DFT results

Crystal	Symmetry	System	Theory	Remark	Result
Sr6N2Te3	I4/mmm	-	r²SCAN+rVV10	-	Sr–N nearest-neighbor distance 2.34 Å; Sr–Te nearest-neighbor distance 3.38 Å
MgSr2Ge2O7 melilite	-	-	r2SCAN meta-GGA	-	average volume per atom 15 Å3/atom
Mn2FeWO6	P1	-	r²SCAN+U and HSE06	signs depend on the cell's orientation	piezoelectric coefficient e31 -0.70 C m⁻²; piezoelectric coefficient e32 -0.87 C m⁻²; piezoelectric coefficient e33 -1.29 C m⁻²; piezoelectric coefficient e34 -0.13 C m⁻²; piezoelectric coefficient e35 -0.15 C m⁻²; piezoelectric coefficient e36 0.10 C m⁻²
SiC	#186	-	r2SCAN meta-GGA	signs depend on the cell's orientation	d33 (SHG) 10.0 pm/V; d31 (SHG) -5.76 pm/V
ordered WSe0.5S1.5	#6	-	r²SCAN+rVV10 and r²SCAN	-	11 component of the elastic stiffness tensor in Voigt notation 241 GPa; 12 component of the elastic stiffness tensor in Voigt notation 54.7 GPa; 13 component of the elastic stiffness tensor in Voigt notation 12.8 GPa; 22 component of the elastic stiffness tensor in Voigt notation 242 GPa; 23 component of the elastic stiffness tensor in Voigt notation 12.3 GPa; 33 component of the elastic stiffness tensor in Voigt notation 43.6 GPa
AlSiSe	#166	at a temperature of 600 K	r²SCAN+rVV10	-	frequency below which phonons contribute 50% of κL in 100 nm grains 97 cm⁻¹; frequency below which phonons contribute 90% of κL in 100 nm grains 169 cm⁻¹
BaCaGe	Pnma	-	r2SCAN meta-GGA	-	high-frequency dielectric constant 14.2; phonon contribution to the static permittivity 15.4; refractive index n 3.77; birefringence δ 0.155; electronic zero-frequency reflectivity R(0) 0.338; electronic polarizability 19.5 Å³ per formula unit
CaLa2O4	Pnma	-	r2SCAN meta-GGA	has imaginary modes	min. phonon freq. (imag. as negative) -51 cm⁻¹; ω_max 572 cm⁻¹; highest longitudinal-optic mode frequency at the Brillouin zone centre 572 cm⁻¹